| Compound | Space group | Functional | Result |
|---|---|---|---|
| V5O12 | P2_1/c | r2SCAN+U | swelling on filling with Li -0.8 %; mean voltage on filling with Li 3.66 V; energy above rivals once filled with Li 23 meV per atom; Li atoms taken up per formula unit 1; mean binding energy of Li in the voids 3.66 eV |
| MgNi4O8 | R-3m | r2SCAN+U | swelling on filling with Li 0.7 %; mean voltage on filling with Li 3.95 V; energy above rivals once filled with Li 29 meV per atom; Li atoms taken up per formula unit 1; mean binding energy of Li in the voids 3.95 eV |
| Lu2Mo4O15 | P2_1/c | r2SCAN+U | swelling on filling with Li -3.5 %; mean voltage on filling with Li 2.05 V; energy above rivals once filled with Li 94 meV per atom; Li atoms taken up per formula unit 2; mean binding energy of Li in the voids 2.05 eV |
| alpha-MnMoO4-type CrVO4 | - | r2SCAN+U | swelling on filling with Li 7.2 %; mean voltage on filling with Li 2.02 V; energy above rivals once filled with Li 151 meV per atom; Li atoms taken up per formula unit 1; mean binding energy of Li in the voids 2.02 eV |
| V3O7 | C2/c | r2SCAN+U | swelling on filling with Li 4.1 %; mean voltage on filling with Li 2.99 V; energy above rivals once filled with Li 40 meV per atom; Li atoms taken up per formula unit 0.67; mean binding energy of Li in the voids 2.99 eV |
| Bi2MnScO6 | C2/c | r2SCAN+U | swelling on filling with Li 19.5 %; mean voltage on filling with Li 1.57 V; energy above rivals once filled with Li 109 meV per atom; Li atoms taken up per formula unit 1; mean binding energy of Li in the voids 1.57 eV |
| ZnCoFe4O8 | F-43m | r2SCAN+U | swelling on filling with Li 2.0 %; mean voltage on filling with Li 1.81 V; energy above rivals once filled with Li 61 meV per atom; mean binding energy of Li in the voids 1.81 eV |
| murdochite-type Ni6MnO8 | Fm-3m | r2SCAN+U | swelling on filling with Li 1.0 %; mean voltage on filling with Li 2.67 V; energy above rivals once filled with Li 16 meV per atom; mean binding energy of Li in the voids 2.67 eV |
| K3V3O8 | P-3m1 | r2SCAN+U | swelling on filling with Li 2.6 %; mean voltage on filling with Li 1.17 V; energy above rivals once filled with Li 58 meV per atom; Li atoms taken up per formula unit 1; mean binding energy of Li in the voids 1.17 eV |
| K3U2O7 | I4/mmm | r²SCAN | swelling on filling with Li 11.3 %; mean voltage on filling with Li 1.16 V; mean binding energy of Li in the voids 1.16 eV; Li atoms taken up per formula unit 1; energy above rivals once filled with Li 45 meV per atom |
| Ni9O10 | P-1 | r2SCAN+U | swelling on filling with Li 0.7 %; mean voltage on filling with Li 3.84 V; energy above rivals once filled with Li 16 meV per atom; mean binding energy of Li in the voids 3.84 eV |
| KCrUO6(NO3) | P2_1/c | r²SCAN | swelling on filling with Li 0.5 %; mean voltage on filling with Li 2.75 V; mean binding energy of Li in the voids 2.75 eV; Li atoms taken up per formula unit 1; energy above rivals once filled with Li 69 meV per atom |